Computed values

GaZr3O (Cmcm) was studied in r2SCAN meta-GGA, where its resistivity at 300 K equals 41.9 μΩ cm.
Sc2KF7 (Cmmm) was studied in HSE06 hybrid DFT, where its birefringence at 193 nm on HSE06's bands equals 0.036 and its refractive index at 193 nm on HSE06's bands equals 1.57.
Within PBEsol, for the best-conducting or the mean polarisation, La4GeTe3 (Cmmm) (wavelength: 633, thickness: 10) (remark: above a zero of ε1 at 1.02 eV that is too damped to count) is found to have an energy of the lowest plasmon for the best-conducting or the mean polarisation of 13.01 eV.
Within HSE06 hybrid DFT, CuY4S3 (Pm-3m) is found to have a volume of 21.6 Å³ per atom.
perovskite YTiO3 (Pnma) was studied in r²SCAN+U, where its density equals 5.28 g/cm³ and its energy above competing phases equals -42 meV/atom.
RhFe4Si (P4/mmm) was studied in r²SCAN+DMFT at 600 K with a fixed double counting, paramagnetic, with an assumed rate for phonons, where its resistivity at 600 K by DMFT equals 123 μΩ cm and its paramagnet's Seebeck coefficient at 600 K by DMFT equals 7 μV/K.
The (102) surface plane of BeCu2SiTe4 (I-4) was studied in r2SCAN meta-GGA (remark: may be polar), where its surface energy equals 0.47 J/m².
Within GW (G0W0@HSE06), In3AgAs2Te2 (P-4m2) (start: HSE06) is found to have a calculated band gap of 0.65 eV.
Within r²SCAN+U, AlCoMg30O32 (P4/mmm) is found to have a shear modulus of 131 GPa and a Young's modulus of 313 GPa.
Within r2SCAN meta-GGA, Th4CN3 (I4/mmm) is found to have a bulk modulus of 177 GPa.
Within Slack's formula on r²SCAN's elastic constants, Sr2Sn3O8 (C2/m) is found to have a lattice thermal conductivity at 300 K by Slack's formula of 3.6 W/(m K).
Mn2PbCl6 (P-31m) (gap: HSE06, wavelength: 589, thickness: 500) was studied in an independent-particle absorption spectrum (r²SCAN+U+rVV10, shifted to HSE06's gap), where its calculated height of the onset of absorption above the band gap equals 0.00 eV, its refractive index at 589 nm equals 1.98 and its birefringence at 589 nm equals 0.000.
Zn5Ca (P6/mmm) (spin-orbit: if heavy) was studied in r2SCAN meta-GGA, where its phonon-limited resistivity at 300 K along the best direction in r2SCAN, with any correction for spin-orbit coupling equals 9.37 μΩ cm, its ratio of the highest to the lowest resistivity by direction in r2SCAN, with any correction for spin-orbit coupling equals 1.53, its phonon-limited resistivity at 77 K by Ziman's formula equals 2.23 μΩ cm, its rise of the phonon-limited resistivity with temperature at 300 K in r2SCAN, with any correction for spin-orbit coupling equals 0.352 % per K, its Drude lifetime of the electrons at 300 K in r2SCAN, with any correction for spin-orbit coupling equals 10.1 fs and its plasma energy in r2SCAN, with any correction for spin-orbit coupling equals 6.30 eV.
Rb2NiO2 (I4/mmm) was studied in r²SCAN+U, where its bulk modulus equals 30 GPa.
Within vdW-DF-cx, As3Se2 (R-3m) is found to have a formation energy of 0.04 eV per atom.
Within phonons alone in r²SCAN, at 300 K, In5Cd2Mg5 (C2/m) is found to have a mean free path of electrons at 300 K in r2SCAN of 8.8 nm.